Computed values

1. V3W5 (Im-3m), uniaxial strain ∥ [111]: +1.2%: PBEsol density of states within about 0.2 eV of the Fermi level 0.552 states/eV per atom, uniaxial stress, positive in tension 3.111 GPa
2. TiTaFeCo (F-43m), -3% (001) biaxial strain: PBEsol density of states within about 0.2 eV of the Fermi level 1.031 states/eV per atom, mean Fermi velocity 2.967 10⁵ m/s, spin polarisation near the Fermi level 5.57 %, largest spin moment on one atom 0.744 μB, magnetocrystalline anisotropy (positive for an easy axis) -0.051 meV/atom, magnetocrystalline anisotropy per volume (positive for an easy axis) -0.628 MJ/m³
3. PtAl (R-3m): OFR2 density of states within about 0.2 eV of the Fermi level 0.263 states/eV per atom, mean Fermi velocity 10.00 10⁵ m/s
4. TiVCSi (P-3m1), -2.4% [0001] uniaxial strain, lateral dimensions fixed: r2SCAN+rVV10 density of states within about 0.2 eV of the Fermi level 0.421 states/eV per atom, energy relative to the unstrained cell 8.190 meV/atom, uniaxial stress, positive in tension -9.568 GPa
5. VW2Si6 (Immm), at p = 16 GPa: PBEsol density of states within about 0.2 eV of the Fermi level 0.282 states/eV per atom
6. Ca2GdIr (Cmcm): rVV10+U density of states within about 0.2 eV of the Fermi level 0.588 states/eV per atom, spin polarisation near the Fermi level 12.38 %, largest spin moment on one atom 6.939 μB
7. CdAsP (C2), at 1.5 GPa: r²SCAN density of states within about 0.2 eV of the Fermi level 0.293 states/eV per atom
8. CsZn4Sb2As (P4/mmm): PBEsol density of states within about 0.2 eV of the Fermi level 0.146 states/eV per atom, shear modulus (Hill average) 13.17 GPa, Young's modulus (Hill average) 34.56 GPa, elastic constant C11 52.52 GPa, elastic constant C12 28.35 GPa, elastic constant C13 21.48 GPa
9. HfVS4 (C2/m): r2SCAN+D3(BJ) density of states within about 0.2 eV of the Fermi level 0.328 states/eV per atom, spin polarisation near the Fermi level 91.34 %, largest spin moment on one atom 1.239 μB
10. MnMo7 (P4/mmm): SCAN density of states within about 0.2 eV of the Fermi level 0.624 states/eV per atom, spin polarisation near the Fermi level 14.45 %, largest spin moment on one atom 3.241 μB
11. PtPd2Au (P4/mmm), +3% (001) biaxial strain: HSE06 density of states within about 0.2 eV of the Fermi level 0.900 states/eV per atom, mean Fermi velocity 4.022 10⁵ m/s, mean in-plane stress, positive in tension 2.549 GPa
12. TiTaRe3 (Fmm2): LDA density of states within about 0.2 eV of the Fermi level 0.644 states/eV per atom